Relaxed structures from a DFT study of Cr at the Σ5 (310)[001] symmetric tilt grain boundary in bcc Mo

They can include metastable forms and reference structures, such as a clean host or a free molecule. Learned potentials proposed many of the starting structures, and made any amorphous part.

A slab (CrMo129, net moment 3.3 μB), relaxed in r2SCAN with the first 15 atoms held:
130
Lattice="7.8769 4.9818 0 -7.8769 4.9818 0 0 0 37.72" pbc="T T F"
Mo -1.161 1.522 17.173
Mo 1.989 1.522 17.173
Mo -2.737 6.504 17.173
Mo 0.414 6.504 17.173
Mo 3.565 6.504 17.173
Mo -4.721 4.457 18.357
Mo -1.57 4.457 18.357
Mo 1.581 4.457 18.357
Mo 4.732 4.457 18.357
Mo 0.005 9.439 18.357
Mo -1.973 1.498 19.564
Mo 1.178 1.498 19.564
Mo -3.548 6.48 19.564
Mo -0.397 6.48 19.564
Mo 2.754 6.48 19.564
Cr 1.901 8.495 6.346
Mo -2.872 3.438 6.511
Mo 0.329 3.394 6.488
Mo 3.476 3.396 6.488
Mo -1.203 8.418 6.508
Mo 1.899 1.546 7.282
Mo -1.242 1.577 7.293
Mo 0.284 6.514 7.335
Mo 3.511 6.511 7.336
Mo -2.838 6.559 7.293
Mo -1.257 4.502 8.239
Mo 1.899 4.5 8.236
Mo 5.053 4.502 8.239
Mo -4.382 4.526 8.277
Mo 0.301 9.508 8.277
Mo 1.901 7.488 9.233
Mo -2.832 2.487 9.297
Mo 0.326 2.508 9.287
Mo 3.475 2.509 9.288
Mo -1.244 7.468 9.297
Mo -5.977 5.487 10.261
Mo -2.825 5.485 10.264
Mo 0.323 5.491 10.27
Mo 3.477 5.491 10.272
Mo 6.626 5.484 10.263
Mo -4.405 3.504 11.271
Mo -1.251 3.507 11.267
Mo 1.902 3.506 11.27
Mo 5.055 3.506 11.267
Mo 0.331 8.485 11.272
Mo 1.896 6.5 12.25
Mo 0.32 1.514 12.262
Mo -4.407 6.497 12.262
Mo -1.253 6.496 12.272
Mo 5.044 6.496 12.272
Mo -5.982 4.504 13.26
Mo -2.832 4.506 13.256
Mo 0.32 4.502 13.26
Mo 3.471 4.502 13.261
Mo 6.623 4.506 13.256
Mo -1.252 2.52 14.249
Mo -2.828 7.501 14.249
Mo 0.322 7.498 14.248
Mo 3.473 7.499 14.247
Mo 1.899 2.518 14.251
Mo 0.328 0.511 15.246
Mo -4.397 5.492 15.246
Mo 1.904 5.493 15.244
Mo -1.246 5.492 15.252
Mo 5.053 5.491 15.252
Mo -2.84 3.52 16.248
Mo 0.311 3.52 16.248
Mo 3.462 3.52 16.249
Mo -1.264 8.502 16.248
Mo 1.886 8.501 16.25
Mo -3.456 3.494 20.467
Mo -0.305 3.493 20.467
Mo 2.846 3.493 20.467
Mo -1.88 8.475 20.467
Mo 1.27 8.475 20.467
Mo -0.319 0.481 21.474
Mo -5.045 5.462 21.474
Mo -1.894 5.463 21.474
Mo 1.256 5.463 21.473
Mo 4.407 5.463 21.474
Mo -1.888 2.494 22.485
Mo 1.262 2.494 22.485
Mo -3.464 7.476 22.485
Mo -0.313 7.476 22.485
Mo 2.838 7.476 22.485
Mo -6.61 4.479 23.461
Mo -3.459 4.479 23.461
Mo -0.309 4.479 23.461
Mo 2.842 4.479 23.461
Mo 5.993 4.479 23.461
Mo -0.309 1.489 24.46
Mo -5.036 6.471 24.46
Mo -1.885 6.471 24.46
Mo 1.266 6.471 24.459
Mo 4.417 6.471 24.46
Mo -5.043 3.486 25.463
Mo -1.892 3.486 25.462
Mo 1.259 3.486 25.462
Mo 4.41 3.486 25.462
Mo -0.317 8.468 25.462
Mo -6.617 5.472 26.452
Mo -3.467 5.472 26.452
Mo -0.316 5.472 26.452
Mo 2.835 5.472 26.452
Mo 5.986 5.472 26.452
Mo -3.462 2.472 27.462
Mo -0.311 2.472 27.462
Mo 2.84 2.473 27.462
Mo -1.886 7.454 27.462
Mo 1.264 7.454 27.462
Mo -5.037 4.468 28.431
Mo -1.886 4.468 28.431
Mo 1.265 4.468 28.431
Mo 4.415 4.468 28.431
Mo -0.311 9.45 28.431
Mo -1.887 1.493 29.476
Mo 1.264 1.493 29.476
Mo -3.462 6.475 29.476
Mo -0.311 6.475 29.476
Mo 2.839 6.475 29.476
Mo -3.467 3.54 30.438
Mo -0.316 3.54 30.438
Mo 2.834 3.541 30.438
Mo -1.892 8.522 30.438
Mo 1.259 8.522 30.438
Mo -0.312 0.396 31.229
Mo -5.038 5.378 31.228
Mo -1.887 5.378 31.229
Mo 1.264 5.378 31.229
Mo 4.414 5.378 31.229

A slab (CrMo129, net moment 1.9 μB), relaxed in r2SCAN with the first 15 atoms held:
130
Lattice="7.8769 4.9818 0 -7.8769 4.9818 0 0 0 37.72" pbc="T T F"
Mo -1.161 1.522 17.173
Mo 1.989 1.522 17.173
Mo -2.737 6.504 17.173
Mo 0.414 6.504 17.173
Mo 3.565 6.504 17.173
Mo -4.721 4.457 18.357
Mo -1.57 4.457 18.357
Mo 1.581 4.457 18.357
Mo 4.732 4.457 18.357
Mo 0.005 9.439 18.357
Mo -1.973 1.498 19.564
Mo 1.178 1.498 19.564
Mo -3.548 6.48 19.564
Mo -0.397 6.48 19.564
Mo 2.754 6.48 19.564
Mo -2.823 3.407 6.492
Mo 0.328 3.407 6.492
Mo 3.479 3.407 6.492
Mo -1.248 8.389 6.492
Mo 1.903 8.389 6.492
Mo -1.251 1.571 7.281
Mo 1.9 1.571 7.282
Mo -2.826 6.552 7.282
Mo 0.324 6.553 7.281
Mo 3.475 6.552 7.282
Mo -4.403 4.505 8.245
Mo -1.252 4.505 8.245
Mo 1.898 4.505 8.245
Mo 5.049 4.505 8.245
Mo 0.323 9.486 8.245
Mo -2.825 2.498 9.289
Mo 0.326 2.498 9.289
Mo 3.477 2.498 9.289
Mo -1.249 7.48 9.289
Mo 1.902 7.48 9.289
Mo -5.977 5.486 10.256
Mo -2.826 5.486 10.256
Mo 0.325 5.486 10.256
Mo 3.476 5.486 10.256
Mo 6.626 5.486 10.256
Mo -4.399 3.505 11.27
Mo -1.248 3.505 11.27
Mo 1.903 3.505 11.27
Mo 5.053 3.505 11.27
Mo 0.327 8.486 11.27
Mo 0.321 1.515 12.264
Mo -4.405 6.497 12.264
Mo -1.255 6.497 12.265
Mo 1.896 6.497 12.264
Mo 5.047 6.497 12.265
Mo -5.981 4.505 13.257
Mo -2.831 4.505 13.257
Mo 0.32 4.505 13.257
Mo 3.471 4.505 13.257
Mo 6.622 4.505 13.257
Mo -1.252 2.519 14.248
Mo 1.899 2.519 14.248
Mo -2.828 7.501 14.248
Mo 0.323 7.501 14.248
Mo 3.474 7.501 14.248
Mo 0.328 0.51 15.247
Mo -4.398 5.492 15.247
Mo -1.248 5.492 15.247
Mo 1.903 5.492 15.247
Mo 5.054 5.492 15.247
Mo -2.84 3.519 16.249
Mo 0.311 3.52 16.249
Mo 3.461 3.52 16.249
Mo -1.265 8.502 16.249
Mo 1.886 8.501 16.249
Mo -3.456 3.493 20.468
Mo -0.305 3.492 20.468
Mo 2.845 3.493 20.469
Mo -1.881 8.474 20.465
Mo 1.269 8.475 20.47
Mo -0.319 0.48 21.476
Mo -5.045 5.461 21.471
Mo -1.894 5.462 21.475
Mo 1.256 5.461 21.471
Mo 4.407 5.462 21.476
Mo -1.888 2.492 22.485
Mo 1.263 2.493 22.484
Mo -3.462 7.474 22.485
Mo -0.313 7.474 22.485
Mo 2.838 7.475 22.484
Mo -6.61 4.48 23.464
Mo -3.458 4.477 23.462
Mo -0.308 4.477 23.462
Mo 2.843 4.479 23.464
Mo 5.994 4.477 23.459
Mo -0.31 1.487 24.463
Mo -5.033 6.467 24.455
Mo -1.884 6.47 24.465
Mo 1.264 6.468 24.454
Mo 4.419 6.468 24.463
Mo -5.044 3.482 25.461
Mo -1.891 3.485 25.459
Mo 1.262 3.483 25.461
Mo 4.411 3.484 25.462
Mo -0.317 8.466 25.462
Mo -6.617 5.471 26.456
Mo -3.465 5.474 26.451
Mo -0.314 5.475 26.451
Mo 2.837 5.47 26.456
Mo 5.987 5.471 26.452
Mo -3.46 2.477 27.46
Mo -0.31 2.477 27.46
Mo 2.844 2.468 27.451
Mo -1.885 7.468 27.479
Mo 1.263 7.45 27.452
Mo -5.04 4.461 28.429
Mo -1.884 4.465 28.429
Mo 1.27 4.461 28.429
Mo 4.402 4.47 28.424
Mo -0.296 9.451 28.425
Mo -1.885 1.459 29.478
Mo 1.269 1.504 29.479
Mo -3.466 6.461 29.467
Mo -0.305 6.462 29.467
Mo 2.838 6.485 29.479
Mo -3.466 3.542 30.444
Mo -0.311 3.543 30.445
Mo 2.867 3.553 30.418
Cr -1.89 8.508 30.438
Mo 1.231 8.536 30.418
Mo -0.267 0.506 31.215
Mo -5.028 5.364 31.223
Mo -1.886 5.408 31.211
Mo 1.258 5.364 31.223
Mo 4.375 5.486 31.215

A slab (CrMo129, net moment 0.5 μB), relaxed in r2SCAN with the first 15 atoms held:
130
Lattice="7.8769 4.9818 0 -7.8769 4.9818 0 0 0 37.72" pbc="T T F"
Mo -1.161 1.522 17.173
Mo 1.989 1.522 17.173
Mo -2.737 6.504 17.173
Mo 0.414 6.504 17.173
Mo 3.565 6.504 17.173
Mo -4.721 4.457 18.357
Mo -1.57 4.457 18.357
Mo 1.581 4.457 18.357
Mo 4.732 4.457 18.357
Mo 0.005 9.439 18.357
Mo -1.973 1.498 19.564
Mo 1.178 1.498 19.564
Mo -3.548 6.48 19.564
Mo -0.397 6.48 19.564
Mo 2.754 6.48 19.564
Mo -2.824 3.407 6.492
Mo 0.327 3.407 6.492
Mo 3.478 3.407 6.492
Mo -1.248 8.389 6.492
Mo 1.903 8.389 6.492
Mo -1.251 1.571 7.282
Mo 1.899 1.571 7.282
Mo -2.827 6.553 7.282
Mo 0.324 6.553 7.282
Mo 3.475 6.553 7.282
Mo -4.403 4.505 8.245
Mo -1.253 4.505 8.245
Mo 1.898 4.505 8.245
Mo 5.049 4.505 8.245
Mo 0.323 9.487 8.245
Mo -2.825 2.498 9.289
Mo 0.326 2.498 9.289
Mo 3.477 2.498 9.289
Mo -1.25 7.48 9.289
Mo 1.901 7.48 9.289
Mo -5.977 5.487 10.256
Mo -2.826 5.487 10.256
Mo 0.324 5.487 10.256
Mo 3.475 5.487 10.256
Mo 6.626 5.487 10.256
Mo -4.399 3.505 11.27
Mo -1.249 3.505 11.27
Mo 1.902 3.505 11.27
Mo 5.053 3.505 11.27
Mo 0.327 8.487 11.27
Mo 0.32 1.515 12.264
Mo -4.406 6.497 12.265
Mo -1.255 6.497 12.264
Mo 1.896 6.497 12.265
Mo 5.047 6.497 12.264
Mo -5.981 4.506 13.257
Mo -2.831 4.506 13.257
Mo 0.32 4.506 13.257
Mo 3.471 4.506 13.257
Mo 6.622 4.506 13.257
Mo -1.253 2.519 14.248
Mo 1.898 2.519 14.249
Mo -2.828 7.501 14.249
Mo 0.323 7.501 14.249
Mo 3.474 7.501 14.249
Mo 0.328 0.511 15.247
Mo -4.399 5.492 15.247
Mo -1.248 5.492 15.247
Mo 1.903 5.492 15.247
Mo 5.054 5.492 15.247
Mo -2.84 3.52 16.249
Mo 0.31 3.52 16.249
Mo 3.461 3.52 16.249
Mo -1.265 8.502 16.249
Mo 1.886 8.502 16.249
Mo -3.456 3.494 20.467
Mo -0.305 3.493 20.467
Mo 2.846 3.493 20.467
Mo -1.88 8.475 20.468
Mo 1.27 8.475 20.468
Mo -0.319 0.481 21.474
Mo -5.045 5.462 21.474
Mo -1.894 5.463 21.474
Mo 1.257 5.462 21.474
Mo 4.408 5.462 21.474
Mo -1.888 2.494 22.485
Mo 1.263 2.494 22.485
Mo -3.463 7.475 22.484
Mo -0.312 7.477 22.488
Mo 2.838 7.475 22.485
Mo -6.61 4.48 23.463
Mo -3.459 4.479 23.461
Mo -0.308 4.478 23.461
Mo 2.843 4.479 23.461
Mo 5.994 4.48 23.463
Mo -0.309 1.486 24.46
Mo -5.035 6.47 24.458
Mo -1.884 6.471 24.459
Mo 1.267 6.471 24.46
Mo 4.418 6.47 24.458
Mo -5.045 3.487 25.46
Mo -1.891 3.485 25.458
Mo 1.26 3.484 25.458
Mo 4.414 3.487 25.459
Mo -0.316 8.474 25.476
Mo -3.468 5.475 26.447
Mo -0.315 5.473 26.45
Mo 2.838 5.475 26.447
Mo -6.631 5.465 26.462
Mo 6.001 5.465 26.461
Mo -3.463 2.471 27.452
Mo -0.31 2.458 27.457
Mo 2.843 2.471 27.452
Mo -1.871 7.473 27.459
Mo 1.25 7.473 27.459
Mo -5.052 4.469 28.414
Mo -1.887 4.472 28.418
Mo 1.268 4.472 28.419
Mo 4.434 4.468 28.414
Cr -0.309 9.447 28.407
Mo -1.876 1.482 29.446
Mo 1.256 1.482 29.446
Mo -3.463 6.477 29.463
Mo -0.31 6.491 29.454
Mo 2.843 6.477 29.463
Mo -3.468 3.545 30.423
Mo -0.315 3.549 30.422
Mo 2.839 3.545 30.423
Mo -1.877 8.522 30.389
Mo 1.248 8.522 30.388
Mo -0.311 0.382 31.16
Mo -5.049 5.381 31.203
Mo -1.889 5.375 31.213
Mo 1.269 5.375 31.213
Mo 4.429 5.382 31.202

A slab (CrMo130, net moment 3.5 μB), relaxed in r2SCAN with the first 15 atoms held:
131
Lattice="7.8769 4.9818 0 -7.8769 4.9818 0 0 0 37.72" pbc="T T F"
Mo -1.161 1.522 17.173
Mo 1.989 1.522 17.173
Mo -2.737 6.504 17.173
Mo 0.414 6.504 17.173
Mo 3.565 6.504 17.173
Mo -4.721 4.457 18.357
Mo -1.57 4.457 18.357
Mo 1.581 4.457 18.357
Mo 4.732 4.457 18.357
Mo 0.005 9.439 18.357
Mo -1.973 1.498 19.564
Mo 1.178 1.498 19.564
Mo -3.548 6.48 19.564
Mo -0.397 6.48 19.564
Mo 2.754 6.48 19.564
Cr 0.324 0.495 5.431
Mo -2.856 3.417 6.488
Mo 0.328 3.391 6.472
Mo 3.511 3.417 6.489
Mo -1.237 8.424 6.461
Mo 1.891 8.425 6.46
Mo -1.275 1.555 7.27
Mo 1.925 1.554 7.268
Mo -2.835 6.549 7.303
Mo 3.481 6.55 7.302
Mo 0.324 6.553 7.267
Mo -1.254 4.505 8.239
Mo 1.9 4.504 8.239
Mo -4.396 4.509 8.257
Mo 5.043 4.508 8.257
Mo 0.324 9.476 8.264
Mo -2.827 2.5 9.301
Mo 0.325 2.504 9.287
Mo 3.478 2.501 9.302
Mo -1.251 7.478 9.281
Mo 1.904 7.478 9.28
Mo 0.325 5.489 10.247
Mo -5.973 5.493 10.26
Mo -2.819 5.486 10.264
Mo 3.47 5.487 10.264
Mo 6.624 5.492 10.26
Mo -4.398 3.506 11.267
Mo -1.247 3.507 11.269
Mo 1.901 3.507 11.269
Mo 5.052 3.506 11.267
Mo 0.327 8.488 11.267
Mo 0.321 1.514 12.264
Mo -4.406 6.496 12.27
Mo -1.254 6.497 12.263
Mo 1.896 6.497 12.263
Mo 5.048 6.495 12.271
Mo -5.982 4.504 13.259
Mo -2.831 4.505 13.26
Mo 0.321 4.507 13.253
Mo 3.472 4.505 13.26
Mo 6.624 4.504 13.259
Mo -1.252 2.518 14.249
Mo 1.898 2.518 14.249
Mo -2.828 7.501 14.247
Mo 0.323 7.5 14.248
Mo 3.474 7.502 14.248
Mo 0.329 0.51 15.247
Mo -4.397 5.492 15.25
Mo -1.247 5.492 15.248
Mo 1.904 5.492 15.248
Mo 5.054 5.492 15.25
Mo -2.84 3.519 16.25
Mo 0.311 3.52 16.247
Mo -1.264 8.501 16.25
Mo 1.886 8.501 16.25
Mo 3.462 3.519 16.25
Mo -3.456 3.494 20.467
Mo -0.305 3.494 20.467
Mo 2.846 3.494 20.467
Mo -1.881 8.475 20.467
Mo 1.27 8.475 20.467
Mo -0.319 0.481 21.474
Mo -5.046 5.463 21.474
Mo -1.895 5.463 21.474
Mo 1.256 5.463 21.474
Mo 4.407 5.463 21.474
Mo -1.888 2.494 22.485
Mo 1.263 2.494 22.485
Mo -3.464 7.476 22.485
Mo -0.313 7.476 22.485
Mo 2.838 7.476 22.485
Mo -6.61 4.48 23.461
Mo -3.459 4.48 23.461
Mo -0.308 4.48 23.461
Mo 2.842 4.48 23.461
Mo 5.993 4.48 23.461
Mo -0.309 1.489 24.46
Mo -5.035 6.471 24.459
Mo -1.884 6.471 24.459
Mo 1.266 6.471 24.46
Mo 4.417 6.471 24.46
Mo -5.042 3.487 25.462
Mo -1.892 3.487 25.462
Mo 1.259 3.487 25.462
Mo 4.41 3.487 25.462
Mo -0.316 8.469 25.462
Mo -6.617 5.473 26.452
Mo -3.466 5.473 26.452
Mo -0.316 5.473 26.452
Mo 2.835 5.473 26.452
Mo 5.986 5.473 26.452
Mo -3.461 2.473 27.462
Mo -0.311 2.473 27.462
Mo 2.84 2.473 27.462
Mo -1.886 7.455 27.462
Mo 1.265 7.455 27.462
Mo -5.036 4.468 28.431
Mo -1.886 4.468 28.431
Mo 1.265 4.468 28.431
Mo 4.416 4.468 28.431
Mo -0.31 9.45 28.431
Mo -1.886 1.493 29.476
Mo 1.264 1.493 29.476
Mo -3.462 6.475 29.476
Mo -0.311 6.475 29.476
Mo 2.84 6.475 29.476
Mo -3.467 3.541 30.438
Mo -0.316 3.541 30.438
Mo 2.835 3.541 30.438
Mo -1.891 8.523 30.438
Mo 1.26 8.523 30.438
Mo -0.311 0.396 31.229
Mo -5.038 5.378 31.228
Mo -1.887 5.378 31.228
Mo 1.264 5.378 31.229
Mo 4.415 5.378 31.229
